Calculated properties

orthorhombic NaLi5Br2I4 [Cmmm, #65] | GGA-PBEsol (remark: doubtful: the cell and its end members may not have kept one structure) | mixing enthalpy with respect to I4/mmm Na3BrI2 and I4/mmm Li3BrI2 3.969 meV atom⁻¹
tetragonal NaLi2BrI2 [I4/mmm, #139] | HSE (remark: doubtful: it includes the strain energy of another functional's geometry) | mixing enthalpy with respect to I4/mmm Na3BrI2 and I4/mmm Li3BrI2 6.427 meV atom⁻¹